First-principles data

Y3Ag4Ge2Si2 (No. 71) by r2SCAN -> real part of the dielectric function at 633 nm 9.0, imaginary dielectric function ε2(633 nm) 18
V-Mo compound V4Mo (No. 166) by r2SCAN -> interband part of Im ε(ω) at a photon energy of 0.5 eV 121, interband part of Im ε(ω) at a photon energy of 0.75 eV 54, interband part of Im ε(ω) at a photon energy of 1 eV 28, interband part of Im ε(ω) at a photon energy of 1.25 eV 25, interband part of Im ε(ω) at a photon energy of 1.5 eV 26, interband part of Im ε(ω) at a photon energy of 2 eV 25